Simulation summary

tetragonal Al3V (space group #139), jump of one host V atom into a neighboring V vacancy, D0_22 structure, jump vector (-1, 0, 0) in fractional coordinates, jump length 3.75 Å | PBEsol + a wind-force scattering model (remark: the same calculation in r2SCAN missed its lab check; the scattering model may not suit this case; may be far off, as the crystal has few carriers; rough, as the atom's moment jumps along the path; the functionals differ widely; not relaxed in its magnetic state; its sign is often wrong in transition metals) | electron-wind coefficient K, the wind's effective charge times the resistivity (negative if pushed along the electron flow) (current along the jump): -413 μΩ cm
cubic Au (space group #225), jump of one solute Pd atom into a neighboring Au vacancy, hop length 2.92 Å, hop vector (0, 0.5, 0.5) in units of the lattice vectors a, b, c | RPBE + a wind-force scattering model (remark: the same calculation in r2SCAN missed its lab check) | electron-wind coefficient K, the wind's effective charge times the resistivity (negative if pushed along the electron flow) (current along the jump): -68 μΩ cm
cubic W (space group #229), jump of one solute Rh atom into a neighboring W vacancy, hop length 2.74 Å, hop vector (0.5, 0.5, 0.5) in units of the lattice vectors a, b, c | LAK + a wind-force scattering model (remark: the same calculation in r2SCAN missed its lab check; its sign is often wrong in transition metals) | electron-wind coefficient K, the wind's effective charge times the resistivity (negative if pushed along the electron flow) (current along the jump): -596 μΩ cm
cubic Cu (space group #225), jump of one solute Mg atom into a neighboring Cu vacancy, hop length 2.53 Å, hop vector (0, 0.5, 0.5) in units of the lattice vectors a, b, c | RPBE + a wind-force scattering model (remark: the same calculation in r2SCAN missed its lab check; the calculated sign isn't robust) | electron-wind coefficient K, the wind's effective charge times the resistivity (negative if pushed along the electron flow) (current along the jump): -8 μΩ cm
orthorhombic CaSi (space group #63), jump of one host Ca atom into a neighboring Ca vacancy, hop length 3.55 Å, hop vector (0, 0.28, -0.5) in units of the lattice vectors a, b, c | r2SCAN + a wind-force scattering model (remark: this method missed its lab check; the calculated sign isn't robust) | electron-wind coefficient K, the wind's effective charge times the resistivity (negative if pushed along the electron flow) (current along the jump): 66 μΩ cm | electron-wind coefficient K, the wind's effective charge times the resistivity (negative if pushed along the electron flow) (current along b): 138 μΩ cm | electron-wind coefficient K, the wind's effective charge times the resistivity (negative if pushed along the electron flow) (current along c): -100 μΩ cm
hexagonal Ru (space group #194), jump of one solute Ge atom into a neighboring Ru vacancy, hop length 2.7 Å, hop vector (1, 1, 0) in units of the lattice vectors a, b, c | PBEsol + a wind-force scattering model (remark: the same calculation in r2SCAN missed its lab check; its sign is often wrong in transition metals) | electron-wind coefficient K, the wind's effective charge times the resistivity (negative if pushed along the electron flow) (current along the jump): 85 μΩ cm
cubic Mo (space group #229), jump of one solute Mg atom into a neighboring Mo vacancy, hop length 2.73 Å, hop vector (0.5, 0.5, 0.5) in units of the lattice vectors a, b, c | PBEsol + a wind-force scattering model (remark: the same calculation in r2SCAN missed its lab check; the calculated sign isn't robust; its sign is often wrong in transition metals) | electron-wind coefficient K, the wind's effective charge times the resistivity (negative if pushed along the electron flow) (current along the jump): 20 μΩ cm
hexagonal VSi2 (space group #180), jump of one host Si atom into a neighboring Si vacancy, hop length 2.56 Å, hop vector (0.33, 0.65, 0) in units of the lattice vectors a, b, c | PBEsol + a wind-force scattering model (remark: the same calculation in r2SCAN missed its lab check; the calculated sign isn't robust; its sign is often wrong in transition metals) | electron-wind coefficient K, the wind's effective charge times the resistivity (negative if pushed along the electron flow) (current along the jump): -12 μΩ cm
cubic Mo3Al (space group #223), jump of one host Mo atom into a neighboring Mo vacancy, hop length 2.47 Å, hop vector (0.5, 0, 0) in units of the lattice vectors a, b, c | PBEsol + a wind-force scattering model (remark: the same calculation in r2SCAN missed its lab check; the calculated sign isn't robust; its sign is often wrong in transition metals) | electron-wind coefficient K, the wind's effective charge times the resistivity (negative if pushed along the electron flow) (current along the jump): -90 μΩ cm
orthorhombic YSi (space group #63), jump of one host Si atom into a neighboring Si vacancy, hop length 2.5 Å, hop vector (0, -0.15, -0.5) in units of the lattice vectors a, b, c | RPBE + a wind-force scattering model (remark: the same calculation in r2SCAN missed its lab check; not relaxed in its magnetic state; its sign is often wrong in transition metals) | electron-wind coefficient K, the wind's effective charge times the resistivity (negative if pushed along the electron flow) (current along the jump): 84 μΩ cm
orthorhombic Al2Ti (space group #65), jump of one host Ti atom into a neighboring Ti vacancy, initial and final sites 3.92 Å apart, fractional Δr = (1, 0, 0), lattice parameter a smaller than b | PBEsol + a wind-force scattering model (remark: the same calculation in r2SCAN missed its lab check; its sign is often wrong in transition metals) | electron-wind coefficient K, the wind's effective charge times the resistivity (negative if pushed along the electron flow) (current along the jump): -251 μΩ cm
cubic Nb (space group #229), jump of one solute Al atom into a neighboring Nb vacancy, hop length 2.86 Å, hop vector (0.5, 0.5, 0.5) in units of the lattice vectors a, b, c | r2SCAN + a wind-force scattering model (remark: this method missed its lab check; its sign is often wrong in transition metals) | electron-wind coefficient K, the wind's effective charge times the resistivity (negative if pushed along the electron flow) (current along the jump): 62 μΩ cm
orthorhombic PdSi (space group #62), jump of one host Si atom into a neighboring Si vacancy, hop length 2.76 Å, hop vector (-0.35, -0.5, -0.14) in units of the lattice vectors a, b, c | LAK + a wind-force scattering model (remark: the same calculation in r2SCAN missed its lab check; its sign is often wrong in transition metals) | electron-wind coefficient K, the wind's effective charge times the resistivity (negative if pushed along the electron flow) (current along the jump): -159 μΩ cm
orthorhombic RhSi (space group #62), jump of one host Si atom into a neighboring Si vacancy, hop length 3.62 Å, hop vector (0.13, -0.5, -0.5) in units of the lattice vectors a, b, c | RPBE + a wind-force scattering model (remark: the same calculation in r2SCAN missed its lab check; may be far off, as the crystal has few carriers; its sign is often wrong in transition metals) | electron-wind coefficient K, the wind's effective charge times the resistivity (negative if pushed along the electron flow) (current along the jump): 529 μΩ cm
cubic Ir (space group #225), jump of one solute Fe atom into a neighboring Ir vacancy, hop length 2.72 Å, hop vector (0, 0.5, 0.5) in units of the lattice vectors a, b, c | r2SCAN + a wind-force scattering model (remark: this method missed its lab check; its sign is often wrong in transition metals) | electron-wind coefficient K, the wind's effective charge times the resistivity (negative if pushed along the electron flow) (current along the jump): 67 μΩ cm
orthorhombic HfSi (space group #62), jump of one host Hf atom into a neighboring Hf vacancy, hop length 3.33 Å, hop vector (-0.35, 0.5, 0.25) in units of the lattice vectors a, b, c | PBEsol + a wind-force scattering model (remark: the same calculation in r2SCAN missed its lab check; its sign is often wrong in transition metals) | electron-wind coefficient K, the wind's effective charge times the resistivity (negative if pushed along the electron flow) (current along the jump): -67 μΩ cm
cubic Rh (space group #225), jump of one solute Nb atom into a neighboring Rh vacancy, hop length 2.69 Å, hop vector (0, 0.5, 0.5) in units of the lattice vectors a, b, c | RPBE + a wind-force scattering model (remark: the same calculation in r2SCAN missed its lab check; its sign is often wrong in transition metals) | electron-wind coefficient K, the wind's effective charge times the resistivity (negative if pushed along the electron flow) (current along the jump): 106 μΩ cm
orthorhombic Al6Re (space group #63), jump of one host Al atom into a neighboring Al vacancy, Al(8g) → equivalent site, jump length 2.74 Å, fractional displacement (-0.36, 0, 0) | RPBE + a wind-force scattering model (remark: the same calculation in r2SCAN missed its lab check; its sign is often wrong in transition metals) | electron-wind coefficient K, the wind's effective charge times the resistivity (negative if pushed along the electron flow) (current along the jump): 104 μΩ cm
AuAl2 (space group Fm-3m), jump of one host Au atom into a neighboring Au vacancy, 4.25 Å jump with fractional vector 0, 0.5, 0.5 | PBEsol + a wind-force scattering model (remark: the same calculation in r2SCAN missed its lab check) | electron-wind coefficient K, the wind's effective charge times the resistivity (negative if pushed along the electron flow) (current along the jump): -251 μΩ cm
tetragonal Zr2Si (space group #140), jump of one host Si atom into a neighboring Si vacancy, hop length 2.65 Å, hop vector (0, 0, -0.5) in units of the lattice vectors a, b, c | RPBE + a wind-force scattering model (remark: the same calculation in r2SCAN missed its lab check; the scattering model may not suit this case; its sign is often wrong in transition metals) | electron-wind coefficient K, the wind's effective charge times the resistivity (negative if pushed along the electron flow) (current along the jump): 344 μΩ cm
cubic Al3Li (space group #221), jump of one host Li atom into a neighboring Li vacancy, hop length 4 Å, hop vector (1, 0, 0) in units of the lattice vectors a, b, c | LAK + a wind-force scattering model (remark: the same calculation in r2SCAN missed its lab check; the calculated sign isn't robust) | electron-wind coefficient K, the wind's effective charge times the resistivity (negative if pushed along the electron flow) (current along the jump): -16 μΩ cm
Al8Mo3 (space group C2/m), jump of one host Mo atom into a neighboring Mo vacancy, 3.63 Å jump with fractional vector 0, -1, 0, from the 4i Mo site to an equivalent one, cell with β = 101° | LAK + a wind-force scattering model (remark: the same calculation in r2SCAN missed its lab check; the scattering model may not suit this case; may be far off, as the crystal has few carriers; the calculated sign isn't robust; its sign is often wrong in transition metals) | electron-wind coefficient K, the wind's effective charge times the resistivity (negative if pushed along the electron flow) (current along the jump): 1799 μΩ cm
Ag (space group Fm-3m), jump of one solute Re atom into a neighboring Ag vacancy, 2.9 Å jump with fractional vector 0, 0.5, 0.5 | r2SCAN + a wind-force scattering model (remark: this method missed its lab check; the functionals differ widely; not relaxed in its magnetic state) | electron-wind coefficient K, the wind's effective charge times the resistivity (negative if pushed along the electron flow) (current along the jump): -505 μΩ cm
cubic Al (space group #225), jump of one solute Ag atom into a neighboring Al vacancy, hop length 2.83 Å, hop vector (0, 0.5, 0.5) in units of the lattice vectors a, b, c | LAK + a wind-force scattering model (remark: the same calculation in r2SCAN missed its lab check) | electron-wind coefficient K, the wind's effective charge times the resistivity (negative if pushed along the electron flow) (current along the jump): -77 μΩ cm